Calculated properties

| compound | space group | case | method | DOS near E<sub>F</sub> (about ±0.2 eV) [states/eV per atom] |
|---|---|---|---|---|
| SnAs<sub>2</sub>S<sub>2</sub>Te<sub>2</sub> | I-4m2, no. 119 | lattice parameters set to SnSb<sub>2</sub>S<sub>2</sub>Te<sub>2</sub> values | DFT (PBE) | 0.629 |